* structurally reorganized variant of NH2- and NH-bearing amorphous Si3N4, recoil ejection of N from the surface, PKA: N with 3 N–Si bonds to the surface, depth from topmost atom: 2.80 Å, direction: outward normal, cell: 1.16 nm², temperature: 0 K: r2SCAN molecular dynamics (remark: not checked against measurements; a learned potential made the glass) minimum recoil kinetic energy needed to escape the surface 11.5 eV, recoil threshold energy normalised by the frozen-atom removal energy 1.18
* Si(111), with one H on each top Si atom, then modified (added H: 6.9 per nm²), recoil ejection of H from the surface, kick along the outward normal to the H atom, which has 1 H-Si bond to the surface and is outermost, 1.15 nm² cell at 0 K: r2SCAN molecular dynamics (remark: this method missed its lab check on differences between elements' cohesive energies) minimum recoil kinetic energy needed to escape the surface 4.13 eV, recoil threshold energy normalised by the frozen-atom removal energy 1.08